First-principles data

r2SCAN on HSE06 geometries run on wurtzite AlN (P63mc), substitutional Y on the Al site adjacent to an Al monovacancy, Q = 0, S = 3/2, point group ~Cs finished: net spin on all the Al atoms = 0.01 electrons, net spin on all the N atoms = 2.99 electrons, net spin on all the Y atoms = 0.00 electrons
DD-PBE0 on HSE06 geometries run on theta-Al2O3, substitutional Mg on the Al site adjacent to substitutional Mg on the Al site, +1 charge state, spin-3/2, at Al sites with 4 and 6 O neighbors at average distances of 1.77 and 1.93 Å respectively, near-C1 symmetry finished: net spin on all the Al atoms = -0.05 electrons, net spin on all the Mg atoms = -0.01 electrons, net spin on all the O atoms = 3.06 electrons
HSE06 hybrid DFT run on ZrSiO4 (I41/amd), substitutional Al on the Si site, spin-1 center in the +1 charge state, symmetry close to C2 (remark: a lower, rearranged state exists) finished: net spin on all the Al atoms = -0.01 electrons, net spin on all the O atoms = 2.05 electrons, net spin on all the Si atoms = -0.01 electrons, net spin on all the Zr atoms = -0.04 electrons
r2SCAN on HSE06 geometries run on rutile SnO2 (P42/mnm), substitutional Al on the Sn site adjacent to substitutional Sb on the Sn site, spin-1/2 center with charge +1 and roughly C1 symmetry finished: net spin on all the Al atoms = -0.01 electrons, net spin on all the O atoms = 1.03 electrons, net spin on all the Sb atoms = 0.00 electrons, net spin on all the Sn atoms = -0.02 electrons
DD-PBE0 on HSE06 geometries run on ordered Hf0.5Zr0.5O2 (Pc), substitutional Al on the Zr site adjacent to substitutional Y on the Zr site, polar o-phase, (001) planes stacked Hf/Zr/Hf/Zr, q = -1, spin state S = 1/2, local symmetry ~C1 (remark: this charge is never the stable one) finished: net spin on all the Al atoms = -0.01 electrons, net spin on all the Hf atoms = -0.01 electrons, net spin on all the O atoms = 1.02 electrons, net spin on all the Y atoms = 0.00 electrons, net spin on all the Zr atoms = 0.00 electrons
r2SCAN on HSE06 geometries run on wurtzite GaN, substitutional Al on the Ga site adjacent to substitutional Li on the Ga site, spin-1 center in the 0 charge state, symmetry close to C1 finished: net spin on all the Al atoms = 0.00 electrons, net spin on all the Ga atoms = -0.05 electrons, net spin on all the Li atoms = 0.04 electrons, net spin on all the N atoms = 2.01 electrons
PBEsol on HSE06 geometries run on hafnon (HfSiO4), substitutional Al on the Si site adjacent to substitutional Ti on the Hf site, spin-1 center in the +1 charge state, symmetry close to C1 finished: net spin on all the Al atoms = -0.01 electrons, net spin on all the Hf atoms = -0.02 electrons, net spin on all the O atoms = 2.06 electrons, net spin on all the Si atoms = -0.01 electrons, net spin on all the Ti atoms = -0.03 electrons
PBEsol on HSE06 geometries run on cubic Y2O3 (Ia-3), Al on Y's site next to interstitial H, charge 0, spin 1/2, on the Y site with 6 O at a mean 2.28 Å, about C1 symmetry (remark: this charge is never the stable one) finished: net spin on all the Al atoms = 0.00 electrons, net spin on all the H atoms = 0.49 electrons, net spin on all the O atoms = 0.47 electrons, net spin on all the Y atoms = 0.04 electrons